At the r2SCAN meta-GGA level, Mg5S4Te (I-4m2, tetragonal) shows an average electron effective mass of 0.31 m₀.